First-principles data

ωB97X-D3(BJ) gives gaseous AlCl3⁻ (doublet, anion of: aluminium trichloride) a stockholder (Hirshfeld) charge on Al of 0.10 e, a net charge on each Cl atom from Hirshfeld population analysis of -0.36 e, a Hirshfeld atomic spin population of aluminum of 0.76 and a Hirshfeld spin on each Cl of 0.08.

LAK on r2SCAN geometries gives an O atom (bonded to 2 Ga and 1 Zn at 1.84 to 1.93 Å) in amorphous In-Ga-Zn-O (In:Ga:Zn = 1:3:2) (melt-quench model no. 7, without defects) (remark: such values missed their lab check; a learned potential made the glass) a ¹⁷O quadrupolar coupling constant C_Q of 5.06 MHz.